Pb2Cd2SnSe5 (lead cadmium tin selenide) (P-1, #2)
functional: r2SCAN
calculated band gap: 0.45 eV

CdSrPBr (R3m)
functional: rev-vdW-DF2
mean atomic volume: 28.4 Å³/atom

Pd3CuO (palladium copper oxide) (Pm-3m, #221)
functional: WC
Poisson's ratio (Voigt–Reuss–Hill average): 0.434
longitudinal wave speed cL in a polycrystal: 4.532 km s⁻¹
transverse sound velocity vt of the polycrystalline aggregate: 1.551 km s⁻¹
Debye temperature (elastic): 219.9 K

Mn2Rh3Ge (P63/mmc)
functional: HSE06
remark: not the ground state
mean atomic volume: 15.3 Å³/atom

sulfur (S) (P3_121, #152)
functional: r2SCAN
softest optical mode frequency at q = 0 (negative if unstable): 93.99 cm^-1

Cr-Tl compound CrTl (Fd-3m, #227)
functional: r2SCAN+rVV10
mean atomic volume: 21.2 Å³/atom

C11H17NSe3 (P1, #1)
functional: HSE06+D3
remark: doubtful: the cell isn't fully relaxed
CBM effective mass: 3.72 m_0

Cu6Sn (R-3m), +0.75% biaxial strain in the (10-10) plane
functional: SevenNet-0 (machine-learned potential)
strain energy: -0.236 meV atom⁻¹
direction-averaged in-plane stress σip (positive for tension): -0.210 GPa

Sr2CuSO6 (I4/m, #87)
functional: PBEsol
mean atomic volume: 11.0 Å³/atom

La5AgS8 (lanthanum silver sulfide) (I-4, #82)
functional: optB88-vdW
calculated lowest direct band-gap energy E_dir: 1.902 eV

full-Heusler ZrNi2Sn
functional: WC
calculated band gap: 0.00 eV
experimental value: band gap 0 eV (Heusler, a metal, no gap)

Mn-Ir-Co-Sn compound MnIrCoSn (F-43m, #216), -2% uniaxial strain parallel to [110]
functional: PBEsol
average DOS within approximately ±0.2 eV of the Fermi level: 0.274 states/eV per atom
average Fermi velocity: 5.922 10⁵ m/s
DOS spin polarization near EF: 86.13 %
maximum site-projected spin moment: 3.400 μ_B
strain energy: 3.374 meV atom⁻¹
σ_uniaxial (tensile > 0): -3.767 GPa

Sc3BiSe2 (scandium bismuth selenide) (Immm, #71)
functional: LDA
average DOS within approximately ±0.2 eV of the Fermi level: 0.579 states/eV per atom

oP10-iron tetraboride
functional: WC
average DOS within approximately ±0.2 eV of the Fermi level: 0.377 states/eV per atom

Ti2Zr2O (P4/mmm)
functional: r2SCAN
unit-cell parameter a: 4.522 Å
c-axis lattice parameter: 4.081 Å
density: 5.854 g/cm³
mean nearest-neighbour (NN) spacing: 2.330 Å
shortest center-to-vertex distance in the Zr coordination polyhedron: 2.261 Å
longest Zr–neighbour distance in the first coordination sphere: 2.261 Å

InAl5P2As4 (P3m1, #156), pressure: 1.5 GPa
functional: DD-RSH-CAM
calculated lowest direct band-gap energy E_dir: 1.986 eV